First-principles data

When Zr4Al2C5 (P-3m1) (spin-orbit: if heavy) is calculated with DFT-r2SCAN, the resistivity at 300 K of a square wire 8 nm wide in r2SCAN, with any correction for spin-orbit coupling is 77.8 μΩ cm.
When TiGeAs (P4/nmm) (spin-orbit: if heavy) is calculated with DFT-r2SCAN, the resistivity at 300 K of a square wire 8 nm wide in r2SCAN, with any correction for spin-orbit coupling is 34.1 μΩ cm.
When Ti4SiC3 MAX phase (spin-orbit: if heavy) is calculated with DFT-r2SCAN, the resistivity at 300 K of a square wire 8 nm wide in r2SCAN, with any correction for spin-orbit coupling is 43.2 μΩ cm.
When In6Mg5 (C2/m, #12) is calculated with DFT-r2SCAN, the resistivity at 300 K of a square wire 8 nm wide in r2SCAN, with any correction for spin-orbit coupling is 14.8 μΩ cm, the Drude lifetime of the electrons at 300 K is 9.4 fs, the phonon-limited resistivity at 77 K by Ziman's formula in r2SCAN, with any correction for spin-orbit coupling is 1.71 μΩ cm, the plasma energy in r2SCAN is 7.85 eV, the rise of the phonon-limited resistivity with temperature at 300 K in r2SCAN, with any correction for spin-orbit coupling is 0.347 % per K and the ratio of the highest to the lowest resistivity by direction in r2SCAN, with any correction for spin-orbit coupling is 1.37.
We ran DFT-r2SCAN on InAgMg2 (P4/mmm, #123) (spin-orbit: if heavy) and found that its resistivity at 300 K of a square wire 8 nm wide in r2SCAN, with any correction for spin-orbit coupling is 15.0 μΩ cm.
We ran DFT-r2SCAN on Zr2Sc3N5 (R-3m, #166) (spin-orbit: if heavy) and found that its resistivity at 300 K of a square wire 8 nm wide in r2SCAN, with any correction for spin-orbit coupling is 27.4 μΩ cm.
We ran DFT-r2SCAN on Be8BC3 (Pm-3m) (spin-orbit: if heavy) and found that its resistivity at 300 K of a square wire 8 nm wide in r2SCAN, with any correction for spin-orbit coupling is 25.0 μΩ cm.
We ran DFT-r2SCAN on ZrScB2N (R3m, #160) (spin-orbit: if heavy) and found that its resistivity at 300 K of a square wire 8 nm wide in r2SCAN, with any correction for spin-orbit coupling is 40.4 μΩ cm.
When ScTiB4 (P6/mmm) (spin-orbit: if heavy) is calculated with DFT-r2SCAN, the resistivity at 300 K of a square wire 8 nm wide in r2SCAN, with any correction for spin-orbit coupling is 18.1 μΩ cm.
We ran DFT-r2SCAN on CuAl2 (copper dialuminide) (Cmce, #64) and found that its resistivity at 300 K of a square wire 8 nm wide in r2SCAN, with any correction for spin-orbit coupling is 22.9 μΩ cm, its Drude lifetime of the electrons at 300 K in r2SCAN, with any correction for spin-orbit coupling is 10.5 fs, its phonon-limited resistivity at 77 K by Ziman's formula in r2SCAN, with any correction for spin-orbit coupling is 1.90 μΩ cm, its plasma energy in r2SCAN, with any correction for spin-orbit coupling is 6.61 eV, its rise of the phonon-limited resistivity with temperature at 300 K in r2SCAN, with any correction for spin-orbit coupling is 0.358 % per K and its ratio of the highest to the lowest resistivity by direction in r2SCAN, with any correction for spin-orbit coupling is 1.94.
We ran DFT-r2SCAN on 413 MAX phase Ti4AlN3 (spin-orbit: if heavy) and found that its resistivity at 300 K of a square wire 8 nm wide in r2SCAN, with any correction for spin-orbit coupling is 99.8 μΩ cm.
When AlCoFeSi (F-43m, #216) (spin-orbit: if heavy) is calculated with DFT-r2SCAN, the resistivity at 300 K of a square wire 8 nm wide in r2SCAN, with any correction for spin-orbit coupling is 59.9 μΩ cm.
When Y5SiS4 (I4/m, #87) (spin-orbit: if heavy) is calculated with DFT-r2SCAN, the resistivity at 300 K of a square wire 8 nm wide in r2SCAN, with any correction for spin-orbit coupling is 31.4 μΩ cm.
When Y3SiSe2 (Immm) (spin-orbit: if heavy) is calculated with DFT-r2SCAN, the resistivity at 300 K of a square wire 8 nm wide in r2SCAN, with any correction for spin-orbit coupling is 31.8 μΩ cm.
When Ni2CoSi6 (Immm, #71) (spin-orbit: if heavy) is calculated with DFT-r2SCAN, the resistivity at 300 K of a square wire 8 nm wide in r2SCAN, with any correction for spin-orbit coupling is 22.4 μΩ cm.
We ran DFT-r2SCAN on Sc6C2O2N (P-3m1, #164) (spin-orbit: if heavy) and found that its resistivity at 300 K of a square wire 8 nm wide in r2SCAN, with any correction for spin-orbit coupling is 35.9 μΩ cm.
We ran DFT-r2SCAN on GaSc2GeO2 (P-4m2, #115) (spin-orbit: if heavy) and found that its resistivity at 300 K of a square wire 8 nm wide in r2SCAN, with any correction for spin-orbit coupling is 24.3 μΩ cm.
We ran DFT-r2SCAN on Zr6SiB11 (P-62m, #189) (spin-orbit: if heavy) and found that its resistivity at 300 K of a square wire 8 nm wide in r2SCAN, with any correction for spin-orbit coupling is 23.3 μΩ cm.
We ran DFT-r2SCAN on AlRh4Mg3 (Im-3m, #229) (spin-orbit: if heavy) and found that its resistivity at 300 K of a square wire 8 nm wide in r2SCAN, with any correction for spin-orbit coupling is 14.8 μΩ cm.
We ran DFT-r2SCAN on Sc2NaB2O2 (R-3m, #166) (spin-orbit: if heavy) and found that its resistivity at 300 K of a square wire 8 nm wide in r2SCAN, with any correction for spin-orbit coupling is 94.0 μΩ cm.
When Sc2Ca2Na11As3 (P-3m1, #164) (spin-orbit: if heavy) is calculated with DFT-r2SCAN, the resistivity at 300 K of a square wire 8 nm wide in r2SCAN, with any correction for spin-orbit coupling is 17.2 μΩ cm.
We ran DFT-r2SCAN on BeTi3B5 (R32, #155) (spin-orbit: if heavy) and found that its resistivity at 300 K of a square wire 8 nm wide in r2SCAN, with any correction for spin-orbit coupling is 19.9 μΩ cm.
We ran DFT-r2SCAN on GaZn2Ni2 (P-3m1, #164) (spin-orbit: if heavy) and found that its resistivity at 300 K of a square wire 8 nm wide in r2SCAN, with any correction for spin-orbit coupling is 17.6 μΩ cm.
When Ti3LiN4 (Pm-3m, #221) (spin-orbit: if heavy) is calculated with DFT-r2SCAN, the resistivity at 300 K of a square wire 8 nm wide in r2SCAN, with any correction for spin-orbit coupling is 32.2 μΩ cm.